Calculated properties

crystal; theory; result
oxygen on a monolayer of V on Mo on V(110) at +0.5% strain; PET-MAD (a learned potential); "O adsorption energy at 1/4 ML -6.23 eV; O adsorption energy from 1/4 to 1/2 ML -5.80 eV; O adsorption energy from 1/2 to 1 ML -4.82 eV; upright O vibration at 1/4 ML 519 cm⁻¹"
O adsorbed on monolayer Mo on Pd(111) under +1.5% strain; the mean of r2SCAN and BEEF-vdW; "O adsorption energy at 1/4 ML -4.21 eV; O adsorption energy from 1/4 to 1/2 ML -4.19 eV; O adsorption energy from 1/2 to 1 ML -3.82 eV; change in work function at 1/4 ML -0.15 eV; upright O vibration at 1/4 ML 471 cm⁻¹; energy of swapping the top two layers under oxygen 0.92 eV/atom"
S-doped Cu Σ17(223) grain boundary (dopants at both the spacious and the tight substitutional site); LDA (SIESTA, on a learned potential's structure, single-ζ); specific resistance 0.8286 fΩ m²
Cu Σ5(310) grain boundary co-doped with one O atom in each of interstitial voids 1 and 2 and one C atom in void 3; r2SCAN; "segregation energy per defect -0.998 eV; boundary energy -1.41 J/m²; excess volume 1.60 Å"